Simulation summary

- InGaZnO4 (amorphous), O atom (neighbours Ga at 1.84 Å (which has 3 O), Zn at 1.97 Å (4 O), In at 2.15 Å (4 O); 2.6 Å from the defect) at an O vacancy holding one H (charge 0; as H on metal; the missing O was bonded to 1 Ga and 2 Zn; nearest metals Ga at 1.7 Å, Zn at 2.1 Å, In at 2.6 Å, Zn at 3.0 Å and Zn at 3.4 Å): r2SCAN (remark: not checked against measurements; a learned potential made the glass; this form is never the stable one in HSE06) ¹⁷O Fermi contact term -77.0 MHz, ¹⁷O hyperfine tensor eigenvalue closest to zero -60.0 MHz, principal value of A(¹⁷O) with the second-largest magnitude -60.0 MHz, largest-magnitude principal value of the ¹⁷O hyperfine tensor -111 MHz